Computed values

formula	symmetry	case	method	result
S2 Se2 Sn1 Zr1	P3m1	point defect $\mathrm{Cl_{S}}$ (next to 3 Zr), 25% Cl	LDA	calculated gap between filled and empty levels 0.000 eV
Cu1 F1 Se1 Sr1	P4/nmm	(1 0 0) facet, 8.0 Å film	HSE06	electron affinity 2.17 eV